DFT results

Within r2SCAN meta-GGA, Ba3Tm4O9 (space group R3) is found to have a G of 57 GPa and an E of 148 GPa.
Lu5Ge3 (space group P63/mcm) was studied in r2SCAN meta-GGA, where its G equals 65 GPa and its E equals 155 GPa.
La4Mn3RuSi4 (space group P-4m2) was studied in r2SCAN+rVV10, where its G equals 40 GPa and its E equals 100 GPa.
Within r2SCAN meta-GGA, Tm2Mn3Ge5 (space group P4/mnc) is found to have a G of 47 GPa and an E of 119 GPa.